Compound; Symmetry; System; Method; Result
A15 Mo3Ge; -; vanadium replacing Mo, 1 out of 24; hybrid DFT (HSE06); density of electronic states g(E) within roughly 0.4 eV on either side of the Fermi level 0.403 states/eV per atom
Pt6NbAl8; Cm; close pair; DFT-PBEsol; "density of electronic states g(E) within roughly 0.4 eV on either side of the Fermi level 0.352 states/eV per atom; defect–defect interaction energy (negative if attractive) -0.644 eV"